First-principles data

| Formula | Symmetry | Case | Theory | Volume [Å³/atom] |
|---|---|---|---|---|
| zirconium molybdenum phosphide (ZrMoP) | P-62m | (0001) plane strained biaxially by -1.6% | CHGNet 0.3.0 (machine-learned potential) | 16 |